| Compound | Symmetry | System | Method | Remark | Result |
|---|---|---|---|---|---|
| monoclinic HfO2 | P21/c | Mo on Hf's site, net spin 0 μB at charge +2 and 1 μB at charge +1 | HSE | - | E(+/2+) - E<sub>VBM</sub> 1.93 eV; E<sub>CBM</sub> - E(+/2+) 3.79 eV |
| bare a-InGaZnO<sub>4</sub> | - | C atom (in C5HF6O2; bonded to 3 F and C; one of 2 alike) of reacted hexafluoroacetylacetone (enol) (split into C5HF6O2 (on In and Zn) and H (on O)), coverage 0.86 per nm² | r²SCAN on r²SCAN+rVV10 geometries | one small patch, and a learned potential made the glass; other products may be lower; less sure, as electrons probably drifted into a level that the hole pulls down | final-state partial charge on C from Bader analysis, including the charge of the core hole 0.93 e; adsorbate Bader electron gain in the core-hole state (overstates charge transfer) 0.18 |
| wurtzite-type AlN with calcium substituted on 8.33% and hafnium on 8.33% of the cation sites | - | (0001) film at +1% biaxial strain, one quasi-random Al40Ca4Hf4N48 cell, single domain | r²SCAN+rVV10 | not checked against measurements | stiffness matrix element C11 319 GPa; stiffness matrix element C12 129 GPa; stiffness matrix element C13 116 GPa; stiffness matrix element C33 266 GPa; stiffness matrix element C44 106 GPa |
| zinc-blende indium phosphide | F-43m | point defect V<sub>P</sub>, net spin 1 μB at charge 0 and 0 μB at charge -1 | r²SCAN | one charge is never the lowest (negative U) | ΔQ (0/-1) 5.48 amu^½ Å; maximum atomic displacement between charge states 0 and -1 0.22 angstrom |
| scission of surface-bound RhCl(CO)2 into surface-bound RhCl(CO) and CO on the Al/Rh termination of RhAl(110) | - | - | harmonic transition-state theory on optB88-vdW//rev-vdW-DF2 | the same calculation in rev-vdW-DF2 missed its lab check on barriers; it probably has a faster way to split | log10 k<sub>fwd</sub> (s⁻¹) at 200 °C 11.1; log10 k<sub>fwd</sub> (s⁻¹) at 300 °C 11.5; log10 k<sub>fwd</sub> (s⁻¹) at 400 °C 11.7; log10 of the site-normalized backward rate constant in s⁻¹ at unit coverages, 300 °C 4.7; log10 of the fraction of gas-phase collisions with the surface that lead to reaction at 300 °C 0.0 |
| gaseous WH2F2⁻ | - | quartet, anion of: difluorodihydridotungsten | ωB97X-D3(BJ) | a ground state's spin is unsure | center-to-ligand W-H separation 1.755 angstrom; center-to-ligand W-F separation 1.978 angstrom; bond angle ∠(F–W–F) 123 deg; smallest ∠(F–W–H) 88 deg; max. bond angle F-W-H 135 deg; bond angle ∠(H–W–H) 91 deg |
| S impurity at the (11-23) symmetric tilt boundary with [1-100] tilt axis in hexagonal close-packed Ru | - | most stable interstitial site, one solute atom per 0.83 nm² | r²SCAN | this method missed its lab check | segregation energy ΔE<sub>seg</sub> from a bulk Ru substitutional site (negative if bound) -2.09 eV |
| aqueous-phase [Cu(C<sub>2</sub>H<sub>2</sub>N<sub>3</sub>)<sub>2</sub>]− | - | linear, singlet, ligand bound by 2 ring N; ligand, in any protonation state: 1,2,4-triazole | ωB97M-V/SMD//B3LYP-D4 with 12 explicit outer waters | - | total intrinsic atomic orbital (IAO) charge on the outer waters -0.44 e |